Calculated properties

Na4Ta2NbBiO12 [I4/mmm] by PBE (remark: doubtful: the cell and its end members may not have kept one structure) -> formation energy referenced to the P4/mmm phases of Na₂TaNbO₆ and Na₂TaBiO₆ -10.65 meV per atom